Compound  Symmetry  System  Functional  Remark  Surface energy [J/m²]
orthorhombic Co-Pd-Ni compound Co₃PdNi  Cmcm  (001) surface, film 6.0 angstroms in thickness  DFT-PBEsol  -  2.2
Ag2GaS3  Cc  (010) surface, 12.0 Å film  DFT-HSE06  doubtful: it includes the strain energy of another functional's geometry  0.4
VMo4  R-3m  (0001) surface, 13.4 Å film  SevenNet-0 (machine-learned potential)  -  3.2
rhombohedral Sc-Ru-Co-Ga compound ScRu₂CoGa₄  R3̄m  (112̄0) surface, film 8.5 angstroms in thickness  DFT-PBEsol  -  1.6